Crystal; Space group; Theory; Heat of formation [eV atom⁻¹]
half-Heusler TiCoSb; #216; PET-OMat-S (machine-learned potential); -0.66